First-principles data

When atomic N adsorbed on bare Si0.5Ge0.5(100), with buckled dimers (p(2×2)) (adsorbate density 0.82 nm^-2) is calculated with rev-vdW-DF2//r2SCAN+rVV10 (remark: the same calculation in r2SCAN+rVV10 missed its lab check; the gap nearly closes, so it's sensitive to the cell and method; one random arrangement of the alloy; a bond of the surface opens), the adsorption energy (negative if bound) is -5.33 eV and the adsorption energy (against half a free N2 molecule) is -0.18 eV. We ran r²SCAN on a free-standing 0.99 nm diameter [111] nanowire of Nb (space group Im-3m) (12 atoms per repeat) (remark: the relaxation wasn't fully converged; magnetic here, unlike the bulk, perhaps spuriously; functionals differ widely on its moments) and found that its largest atomic magnetic moment is 0.29 μB, its lowest atomic magnetic moment (negative if opposed to the largest) is -0.08 μB and its net sum of the atomic magnetic moments (per 12-atom cell) is 1.41 μB. When an O atom (bonded to 3 Ga; 2.15 Å from the defect) at an O vacancy (charge 0; the missing O was bonded to 3 Ga; nearest metals Ga at 1.3 Å, Ga at 1.7 Å, Ga at 2.4 Å, Ga at 3.3 Å and Ga at 3.7 Å) in amorphous form of Ga2O3 is calculated with LAK on r2SCAN geometries (remark: such values missed their lab check; a learned potential made the glass), the quadrupole coupling C_Q of ¹⁷O is 5.82 MHz. We ran ωB97M-V with measured sublimation enthalpies on the reaction Ru(dmbd)(CO)3(g) + 3 H2(g) → Ru(s) + 2 C2H4(g) + 3 CO(g) + 2 CH4(g) (dmbd: 2,3-dimethylbutadiene) (remark: this method missed its lab check) and found that its reaction enthalpy at 298 K is 0.33 eV. When three-step thermal ALD of PtSi (Pt(CH3)2(CO)2/SiHCl3/H2) on the Si termination of PtSi(011) (axis convention b < a < c) (doses: 10 Pa for 2 s then 100 Pa for 10 s then 100 Pa for 10 s, with 5 s purges) is calculated with a mean-field microkinetic model on optB88-vdW//rev-vdW-DF2 (worse than guessing on published processes) (remark: this model missed its lab check; growth from the precursor alone may be false; the model has no sink for the precursor's carbon, so any that stays limits growth; saturation is unsure, as dense layers rebuild the surface; no growth of PtSi, with solid C favoured; that may be false, as this functional puts deposition too far uphill; not yet steady), the net Pt growth per cycle (200 °C) is 0.013 atoms/nm² and the net Si growth per cycle (200 °C) is 0.00 atoms/nm². We ran RPBE on 3-atom Ag nucleus on a Ti(0001) substrate (most stable structure located, not reacted with the substrate) (remark: the same calculation in r2SCAN+rVV10 missed its lab check; the slab's magnetism may be an artefact) and found that its binding energy per atom against isolated adatoms (positive if bound) is 0.06 eV, its energy to detach one atom as an isolated adatom is 0.07 eV, its energy per atom relative to the bulk metal is -0.44 eV and its binding energy per atom against free atoms (positive if bound) is 2.46 eV. When a silicon dangling bond backed by one atom each of germanium, oxygen and silicon with added fluorine close to where HfO2/SiO2 meets Si0.5Ge0.5(001) strained to silicon (0.4 Å into Si0.5Ge0.5 from interface 4, the lower-side (001) Si0.5Ge0.5–SiO2 interface) is calculated with r²SCAN (remark: one site in one model; the site was built around H, so may be tight; a lower structure may be missing; not checked against measurements), the binding energy (positive if bound) relative to a free F atom (charge 0 before and after) is 6.36 eV, the binding energy (positive if bound) relative to a free F atom (Fermi level at the VBM of Si0.5Ge0.5) is 6.36 eV, the binding energy (positive if bound) relative to a free F atom (Fermi level at mid-gap of Si0.5Ge0.5) is 6.36 eV and the binding energy (positive if bound) relative to a free F atom (Fermi level at the CBM of Si0.5Ge0.5) is 6.25 eV. When Pt_4 on α-Al2O3(0001) with 15.3 μ-OH per nm² (hydroxylated surface) (non-reacted adsorption configuration) is calculated with GGA-PBEsol (remark: the same calculation in r2SCAN+rVV10 missed its lab check; the flat form isn't level), the energy of the heaped or upright form less the flat-lying form is -1.50 eV. We ran r²SCAN on an interstitially incorporated O2 molecule in underdense amorphous InGaZnO4 (density 4.75 g cm⁻³) (next to a void, where at charge 0 it settles as molecular O2 in the triplet state, both O atoms lacking bonds to metal cations) (remark: a learned potential made the glass; not checked against measurements, and a related check on crystals missed; one site in one model; in a larger cell the conduction band may take its electrons) and found that its transition level below conduction band (0/-1) is 0.41 eV. When interstitial Na in Si-rich a-SiN:H (13 at.% H) (averaged over cells with only the lowest-energy site of each counted) is calculated with HSE06 on r2SCAN geometries (remark: not checked against measurements; the glass is a bond-switching model; charge or spin leaves the guest in some cells), the transition level above valence band (+1/0) is 2.43 eV. We ran ωB97M-V//ωB97X-D3(BJ) on the gas-phase reaction GeHBr⁻ → GeH + Br⁻ (remark: not checked against measurements) and found that its dissociation energy at 0 K is 1.50 eV. We ran HSE06-D3(BJ)//r2SCAN+rVV10 on the reaction Al(NMe2)2* + F* + HNMe2(g) → Al(NMe2)3* + HF(g) at a top Al atom (originally bonded to 5 F) on AlF3 in amorphous form (1.39 nm² surface cell) (remark: not checked against measurements; one site of one small amorphous model) and found that its reaction energy of the ligand's uptake is 1.42 eV. When SrRh6As4 (space group P-6m2) (r²SCAN geometry) is calculated with PBEsol + Boltzmann transport with a constant relaxation time (remark: the same calculation in r2SCAN missed its lab check on Hall coefficients for a constant mean free path; a component's sign depends on the scattering that is assumed), the ordinary weak-field Hall coefficient at 295 K (negative if electron-like) (field along a) is -1.61 ×10⁻¹⁰ m³/C, the ordinary weak-field Hall coefficient at 295 K (negative if electron-like) (field along c) is 0.370 ×10⁻¹⁰ m³/C and the ordinary weak-field Hall coefficient at 295 K (negative if electron-like) (averaged over directions) is -0.950 ×10⁻¹⁰ m³/C. We ran r2SCAN+rVV10 on the reaction [C5H7O2]* + Ru(PhEt)(Et-chd) → [C5H7O2]Ru(PhEt)* + Et-chd (Ru(PhEt)(Et-chd) = (1-ethyl-1,4-cyclohexadiene)(ethylbenzene)ruthenium) at a full inhibitor layer of acetylacetone (enol) (bound by Hacac + NH2* → C5H7O2* + NH3; 3.4 per nm²) on amorphous Si3N4 surface with 4.3 NH2 nm⁻² and 4.3 NH nm⁻² (1.16 nm² supercell) (remark: not checked against measurements; from a constrained structure, not a true saddle; its edge-sharing tetrahedra may be unusually reactive; one patch of a glass that a learned potential made; the products lie above the transition state; the slab has a lower form) and found that its transition-state energy (relative to the separated reactants) is 1.32 eV. When (10-10) cleavage of AlN (space group P6_3mc) (wurtzite, cleaved across the 1.79 Å interlayer spacing, mixed Al/N termination on both faces) is calculated with r2SCAN+rVV10 on r2SCAN geometries (remark: not checked against measurements), the relaxed work of separation (both faces together, in the 1×1 cell) is 5.25 J/m², the rigid work of separation (both faces together, unrelaxed) is 6.37 J/m² and the peak traction (in rigid separation, estimated at r2SCAN's peak opening) is 45.4 GPa. When a pair of neutral H and Ne atoms in vacuum (lowest-energy state found, zero impact parameter, as a function of c.m. collision energy) is calculated with scalar-relativistic CCSD(T) (remark: not checked against measurements), the distance of closest approach (at 1000 eV) is 0.0887 Å.